Computed values

| Crystal | Symmetry | Case | Method | Remark | Result | measured |
|---|---|---|---|---|---|---|
| KSrZrNbO₆ | P4/nmm | biaxially strained by +2.25% in the (001) plane, cell otherwise fixed | r2SCAN | doubtful | orientationally averaged effective hole mass (harmonic average) 1.669 m_e | - |
| Cd₇S₆Se | R3m | under biaxial strain of -0.5% in the (0001) plane | PW91 | - | orientationally averaged effective hole mass (harmonic average) 0.384 m_e; energy difference ΔE with respect to the unstrained lattice 0.387 meV/atom; average in-plane stress (tensile positive) -0.451 GPa | - |
| ZrNI | R3̄m | under biaxial strain of -0.5% in the (0001) plane | r2SCAN+rVV10 | - | orientationally averaged effective hole mass (harmonic average) 0.635 m_e; energy difference ΔE with respect to the unstrained lattice 0.809 meV/atom; average in-plane stress (tensile positive) -1.115 GPa | - |
| CdPbO2 | - | sheet, -1% biaxial strain in its plane | PBE+D3 | - | orientationally averaged effective hole mass (harmonic average) 0.636 m_e; energy difference ΔE with respect to the unstrained lattice 1.628 meV/atom; average in-plane stress (tensile positive) -0.574 N/m | - |
| BaMoS₄ | I4₁/a | -3% [001] uniaxial strain, lateral dimensions fixed | PBEsol | - | orientationally averaged effective hole mass (harmonic average) 1.040 m_e; energy difference ΔE with respect to the unstrained lattice 4.724 meV/atom; tension-positive uniaxial stress -1.749 GPa | - |
| ordered AlP₀.₅As₀.₅ | R3m | - | revPBE | - | orientationally averaged effective hole mass (harmonic average) 0.296 m_e | - |
| ordered Zn₁.₅Cd₀.₅SnO₄ | Pm | -2.4% axial strain in the [001] direction | AM05 | - | orientationally averaged effective hole mass (harmonic average) 1.296 m_e | - |
| ZrSiC2 | R3m | - | LDA | - | orientationally averaged effective hole mass (harmonic average) 0.810 m_e | - |
| t-Se | - | -1% axial strain in the [112̄0] direction | r2SCAN+D3(BJ) | doubtful | orientationally averaged effective hole mass (harmonic average) 0.384 m_e | unstrained Se (trigonal, P3121): hole mass 1.4 m_e (density-of-states) |
| ordered ZnS₀.₅Se₀.₅ | P3m1 | under biaxial strain of -1.6% in the (0001) plane | LAK | - | orientationally averaged effective hole mass (harmonic average) 0.448 m_e | - |
| Al₂B₃N₄P | Imm2 | shear strain of +1.12% between the [001] and [100] directions | PBE | doubtful | orientationally averaged effective hole mass (harmonic average) 0.417 m_e | - |
| AlB5N4P2 | Cm | - | PBE+D3 | doubtful | orientationally averaged effective hole mass (harmonic average) 0.442 m_e | - |